Calculated properties

Formula & System & Theory & Remark & Result \\
\hline
acetylacetone (enol) adsorbed on GaN(0001), with H on three in four of the top Ga atoms & adsorbed as the whole molecule, 0.95 per square nanometre & r2SCAN+rVV10 & the slab has an unscreened polarization field; at best metastable, as a reacted form is lower in r2SCAN+rVV10; a bond of the surface opens & deformation energy of the surface 0.61 eV; deformation energy of the adsorbate 0.94 eV; interaction energy of the deformed adsorbate and surface -3.35 eV; nonlocal dispersion term of the adsorption energy -0.49 eV \\
SiMe3(NMe2) adsorbed on AlN(10-10), with one F on each top Al and one H on each top N & coverage 1.08 per nm², intact & r2SCAN+rVV10 & - & deformation energy of the surface 0.02 eV; deformation energy of the adsorbate 0.02 eV; interaction energy of the deformed adsorbate and surface -0.67 eV; nonlocal dispersion term of the adsorption energy -0.38 eV \\
trisilylamine adsorbed on a free monolayer of WS2 & adsorbed as the whole molecule, 0.72 per square nanometre & r2SCAN+rVV10 & - & deformation energy of the surface 0.00 eV; deformation energy of the adsorbate 0.05 eV; interaction energy of the deformed adsorbate and surface -0.50 eV; nonlocal dispersion term of the adsorption energy -0.38 eV \\
NF₃ adsorbate on bixbyite In₂O₃(111) bearing 3.4 bridging F per nm² from fluorination & adsorbed as the whole molecule, 0.56 per square nanometre & r2SCAN+rVV10 & at best metastable, as a reacted form is lower in r2SCAN+rVV10 & deformation energy of the surface 0.01 eV; deformation energy of the adsorbate 0.02 eV; interaction energy of the deformed adsorbate and surface -0.47 eV; nonlocal dispersion term of the adsorption energy -0.21 eV; zero-point energy change on adsorption 0.03 eV; highest harmonic wavenumber of the adsorbate 1071 cm-1 \\
acetic acid adsorbed on Ge(100)-(2×1), with one SH and one H on each dimer, and every SH on the same side of the row & coverage 0.78 per nm², intact & r2SCAN+rVV10 & - & deformation energy of the surface 0.07 eV; deformation energy of the adsorbate 0.04 eV; interaction energy of the deformed adsorbate and surface -0.74 eV; nonlocal dispersion term of the adsorption energy -0.21 eV \\
acetylacetone (enol) adsorbed on fluorinated MgO(111), with 13.1 bridging F per nm² & coverage 1.09 per nm², intact & r2SCAN+rVV10 & - & deformation energy of the surface 0.01 eV; deformation energy of the adsorbate 0.01 eV; interaction energy of the deformed adsorbate and surface -0.49 eV; nonlocal dispersion term of the adsorption energy -0.34 eV \\
F₂ on hydroxylated monoclinic HfO₂(001) with 7.6 bridging OH per nm² & adsorbed as the whole molecule, 0.95 per square nanometre & r2SCAN+rVV10 & at best metastable, as a reacted form is lower in r2SCAN+rVV10 & deformation energy of the surface 0.02 eV; deformation energy of the adsorbate 0.06 eV; interaction energy of the deformed adsorbate and surface -0.30 eV; nonlocal dispersion term of the adsorption energy -0.07 eV; zero-point energy change on adsorption 0.01 eV; highest harmonic wavenumber of the adsorbate 762 cm-1 \\
tetrakis(dimethylamino)tin (TDMASn) adsorbed on the bare Pd(111) surface & adsorbed as the whole molecule, 0.95 per square nanometre & r2SCAN+rVV10 & partly dissociated, with a bond stretched by over 18% & deformation energy of the surface 0.08 eV; deformation energy of the adsorbate 2.99 eV; interaction energy of the deformed adsorbate and surface -7.13 eV; nonlocal dispersion term of the adsorption energy -1.39 eV \\
Ta(NtBu)(NEt2)3 adsorbed on fluorinated bixbyite Y2O3(111), with 3.1 bridging F per nm² & adsorbed as the whole molecule, 0.52 per square nanometre & r2SCAN+rVV10 & a bond of the surface opens & deformation energy of the surface 0.51 eV; deformation energy of the adsorbate 1.42 eV; interaction energy of the deformed adsorbate and surface -3.73 eV; nonlocal dispersion term of the adsorption energy -1.20 eV \\
CoCp(CO)2 adsorbed on bare NiSi(010), in the setting Pnma, whose b is the shortest axis & coverage 0.89 per nm², intact & r2SCAN+rVV10 & partly dissociated, with a bond stretched by over 18%; the thin slab distorts; the surface is metastable, as it has a lower form & deformation energy of the surface 0.67 eV; deformation energy of the adsorbate 7.32 eV; interaction energy of the deformed adsorbate and surface -11.48 eV \\
CH₄/Ag(111), clean surface & adsorbed as the whole molecule, 0.87 per square nanometre & r2SCAN+rVV10 & - & deformation energy of the surface 0.00 eV; deformation energy of the adsorbate 0.00 eV; interaction energy of the deformed adsorbate and surface -0.16 eV; nonlocal dispersion term of the adsorption energy -0.12 eV; zero-point energy change on adsorption 0.01 eV; highest harmonic wavenumber of the adsorbate 3135 cm-1 \\
O₃/Cu(110), clean surface & adsorbed as the whole molecule, 0.93 per square nanometre & r2SCAN+rVV10 & at best metastable, as a reacted form is lower in r2SCAN+rVV10 & deformation energy of the surface 0.17 eV; deformation energy of the adsorbate 1.23 eV; interaction energy of the deformed adsorbate and surface -5.19 eV; nonlocal dispersion term of the adsorption energy -0.22 eV; zero-point energy change on adsorption 0.01 eV; highest harmonic wavenumber of the adsorbate 798 cm-1 \\
CH4 adsorbed on fluorinated hexagonal La2O3(0001), with 15.0 F per nm² & coverage 0.83 per nm², intact & r2SCAN+rVV10 & one of several forms of this termination; the surface is metastable, as it has a lower form & deformation energy of the surface 0.02 eV; deformation energy of the adsorbate 0.01 eV; interaction energy of the deformed adsorbate and surface -0.26 eV; nonlocal dispersion term of the adsorption energy -0.10 eV; zero-point energy change on adsorption 0.04 eV; highest harmonic wavenumber of the adsorbate 3148 cm-1 \\
SiMe3(NHSiMe3) adsorbed on bare Ti(0001) & adsorbed as the whole molecule, 0.84 per square nanometre & r2SCAN+rVV10 & the slab's magnetism is unchecked; the slab's magnetism is probably much exaggerated; at best metastable, as a reacted form is lower in r2SCAN+rVV10 & deformation energy of the surface 0.34 eV; deformation energy of the adsorbate 0.45 eV; interaction energy of the deformed adsorbate and surface -1.50 eV; nonlocal dispersion term of the adsorption energy -0.67 eV \\